Computed values

1. Cu2 Mn1 S8 Ti3 (space group No. 166): DFT-r2SCAN states at the Fermi level 0.29 per eV per atom
2. T′-Sm$_2$CuO$_4$: DFT-r2SCAN hole mass (in the ab plane) 0.33 m_e
3. NbSn (space group P213): DFT-r2SCAN mean Bader charge (Nb) 0.65 e, mean Bader charge (Sn) -0.65 e
4. ordered Hf$_{2.5}$Zr$_{0.5}$Fe$_2$ (space group No. 123): DFT-r2SCAN electrons per atom (filled shells, Hf 5d) 3.1, band centre from the Fermi level (filled shells, Hf 5d) -2.12 eV, electrons per atom (filled shells, Zr 4d) 3.2, band centre from the Fermi level (filled shells, Zr 4d) -1.24 eV, electrons per atom (filled shells, Fe 3d) 6.9, band centre from the Fermi level (filled shells, Fe 3d) -1.55 eV
5. Ir1 Nb5 (space group No. 65): DFT-r2SCAN unscreened plasma energy of free electrons 5.66 eV, least unscreened plasma energy over polarisations 4.79 eV, lowest plasmon 12.32 eV, plasmonic quality −ε1/ε2 at 633 nm 0.14, sunlight absorbed by an opaque piece 33 %, daylight through a 10 nm film 12 %
6. K3Cu2ZnF9 (space group C2): r2SCAN+U electrons per atom (filled shells, F 2p) 5.8, band centre from the valence band top (filled shells, F 2p) -2.97 eV
7. Hf2TiNi3PdAs4 (space group Pm): DFT-r2SCAN computed band gap with spin-orbit coupling 0.00 eV
8. S2 Sb1 V1 (space group No. 15): DFT-r2SCAN bulk modulus 70 GPa
9. F8 Mn3 Zn1 (space group No. 21): r2SCAN+U mean Bader basin volume (Zn) 8.9 Å³, mean Bader basin volume (Mn) 10.7 Å³, mean Bader basin volume (F) 16.1 Å³
10. C$_{12}$H$_{12}$AgK$_5$N$_2$O$_{22}$S$_4$ (space group No. 2): r2SCAN+rVV10 shifted to the HSE06 gap refractive index at long wavelengths 1.77, electronic permittivity 3.14, refractive index at 589 nm 1.87, birefringence at long wavelengths 0.323, birefringence at 589 nm 0.483, Abbe number 6.2
11. Cl4 Mn1 Tl2 (space group No. 11): r2SCAN+U+rVV10 nearest neighbours (Mn–Cl) 2.33 Å, nearest neighbours (Tl–Cl) 3.13 Å
12. Sr2Pd2Sn (space group C2/c): DFT-r2SCAN states at the Fermi level per eV per atom of its element (Sr 4d) 0.51, states at the Fermi level per eV per atom of its element (Pd 4d) 0.34, states at the Fermi level per eV per atom of its element (Sn 5s) 0.035, states at the Fermi level per eV per atom of its element (Sn 5p) 1.00
13. Br4 In1 Tl1 (space group No. 13): r2SCAN+rVV10 electrons per atom (filled shells, Br 4p) 5.3, band centre from the valence band top (filled shells, Br 4p) -1.42 eV
14. Br5 Cu1 Na1 Rb2 (space group No. 36): r2SCAN+U+rVV10 mean Bader basin volume (Rb) 27.6 Å³, mean Bader basin volume (Na) 9.8 Å³, mean Bader basin volume (Cu) 14.3 Å³, mean Bader basin volume (Br) 42.0 Å³
15. Fr2 I6 La1 Tl1 (space group No. 225): r2SCAN+rVV10 shifted to the HSE06 gap onset of direct absorption at 10 per μm 4.54 eV, direct absorption at 589 nm 0.00 per μm, efficiency of an ideal solar cell 0.5 μm thick by direct absorption 0.4 %
16. LiLaSiO4 (space group P21/c): DFT-r2SCAN hole mass (at 13° from c) 1.6 m_e, hole mass (along b) 5.4 m_e, hole mass (at 13° from the normal to the bc plane) 6.1 m_e
17. Au1 O1 S1 Sb1 (space group No. 4): DFT-r2SCAN elastic constant (C11) 37.0 GPa, elastic constant (C12) 11.9 GPa, elastic constant (C13) 8.0 GPa, elastic constant (C22) 15.1 GPa, elastic constant (C23) 12.6 GPa, elastic constant (C33) 38.5 GPa
18. Ag1 Pd2 Y6 (space group No. 71): DFT-r2SCAN interband ε2 (0.5 eV) 57, interband ε2 (0.75 eV) 48, interband ε2 (1 eV) 41, interband ε2 (1.25 eV) 32, interband ε2 (1.5 eV) 24, interband ε2 (2 eV) 18
19. Bi1 Mn2 Ni9 (space group No. 123): DFT-r2SCAN computed band gap 0.00 eV
20. Ta2NbC3 (space group Immm): DFT-r2SCAN width of hyperbolic range 0.00 eV, mean interband ε2 from 800 to 2500 nm 23
21. bismuthinite (Bi$_2$S$_3$) (space group No. 62): r2SCAN+rVV10 mean Bader basin volume (Bi) 22.6 Å³, mean Bader basin volume (S) 26.8 Å³
22. Ga2 S2 Te1 (space group No. 9): r2SCAN + spin-orbit coupling r2SCAN gap with the coupling 1.89 eV
23. Al10 Cu2 La1 (space group No. 69): DFT-r2SCAN width of hyperbolic range 0.00 eV, mean interband ε2 from 800 to 2500 nm 84
24. C4 Co1 Hg1 N4 S4 (space group No. 82): DFT-r2SCAN electron effective mass 5.90 m_e
25. As1 S2 Sc6 Se3 (space group No. 12): DFT-r2SCAN field gradient Vzz (As) -0.32 ×10²¹ V/m², field gradient's asymmetry (As) 0.98, quadrupole coupling size (As) 2.42 MHz, highest NQR line (As) 1.39 MHz, field gradient Vzz (S) -0.12 ×10²¹ V/m², field gradient's asymmetry (S) 0.75
26. Ca4 Mg1 N6 Si2 (space group No. 70): r2SCAN + spin-orbit coupling valence spin splitting 0.00 meV, valence spin splitting coefficient α 0.00 eV Å, conduction spin splitting 0.00 meV, conduction spin splitting coefficient α 0.00 eV Å
27. K2NaI3 (space group Immm): r2SCAN+rVV10 energy above hull 14 meV/atom, cohesive energy 2.83 eV/atom, density 3.37 g/cm³, formation energy with spin-orbit coupling -1.591 eV/atom
28. Cu1 Zn1 Zr1 (space group No. 187): DFT-r2SCAN mean Bader charge (Zr) 1.27 e, mean Bader charge (Cu) -0.73 e, mean Bader charge (Zn) -0.54 e
29. Ba1 N2 Sr1 Zn1 (space group No. 107): DFT-r2SCAN distance to the next valence band 0.00 eV
30. Ca5GeBi2 (space group Pnma): r2SCAN shifted to the HSE06 gap + spin-orbit coupling computed onset above band gap 0.29 eV, onset of direct absorption at 10 per μm 1.43 eV, direct absorption at 589 nm 37 per μm, efficiency of an ideal solar cell 0.5 μm thick by direct absorption 9.9 %
31. Tl3AcBi2Te6 (space group C2/m): r2SCAN+rVV10 nearest neighbours (Bi–Te) 3.15 Å, nearest neighbours (Ac–Te) 3.30 Å, nearest neighbours (Tl–Te) 3.35 Å
32. Al3 Ni1 Rh2 Zr3 (space group No. 189): DFT-r2SCAN permittivity at 633 nm (ε1) 5.8, permittivity at 633 nm (ε2) 28